Computed values

formula, symmetry, system, functional, remark, mean density of states in a window of roughly ±0.4 eV centred on EF [states/eV per atom]
Hf₃TaC₂N₂, "R3̄m, rhombohedral", "point defect Ti(Hf) (next to 6 N), sublattice concentration 1/12", PBEsol, -, 0.300
Mo2GeSi3, Amm2, -, r²SCAN, -, 0.110
ZrSnSe₄, "P2/m, monoclinic", "point defect Bi(Se) (next to 2 Sn and 1 Zr), sublattice concentration 1/16", LDA, -, 0.300
α-Ti, P63/mmc, "neutral H interstitial, under +2.4% of biaxial strain in the (0001) plane, 36-atom cell", PBE, -, 1.272
Ti₃MoSi₄, "Pmmm, orthorhombic", biaxially strained by -1.5% in the ordered crystal's own (010) plane, PBEsol, -, 0.607
AuAg, "P6̄m2, hexagonal", "point defect Au(Ag)⁰, cell size N_atoms = 36", PBEsol, doubtful, 0.311
AgCuNiAl, F-43m, -, LAK, -, 0.408
ZrTiN, Cmmm, "Se substituting for N (next to 4 Ti and 2 Zr), 1 in 8", LDA, -, 0.565